DFT results

With PBEsol, we obtain for rhombohedral Zr3Si3N8 [R3] a hole mass (harmonic mean over directions) of 1.895 m_e.
Calculations on Sn3SiO8 [Cmmm] with GLLB-SC yield a hole mass (harmonic mean over directions) of 1.509 m_e.
With PBEsol, we obtain for tetragonal Pb3MgSnS5 [I4mm] a hole mass (harmonic mean over directions) of 0.198 m_e.
With r2SCAN+rVV10, we obtain for monoclinic HfPdS4 [P2/m] a hole mass (harmonic mean over directions) of 0.584 m_e.
Calculations on cubic Cs3Sb (-2.4% strain applied along the [110] axis) with RPBE (remark: doubtful) yield a hole mass (harmonic mean over directions) of 0.711 m_e.
With mBJ, we obtain for orthorhombic Pb3HfSn2O9 [Cmmm] a hole mass (harmonic mean over directions) of 0.714 m_e.
Calculations on cubic Ba2SnTiO6 [Fm-3m] with PBEsol (remark: doubtful) yield a hole mass (harmonic mean over directions) of 1.042 m_e.
With PBE+D3(BJ), we obtain for monoclinic ordered MoS0.25Se1.75 [Cm] ((100)-plane biaxial strain: +2.4%, cell clamped out of plane) a hole mass (harmonic mean over directions) of 0.799 m_e, an energy relative to the unstrained cell of 14.92 meV/atom and a mean in-plane stress, positive in tension of 5.064 GPa.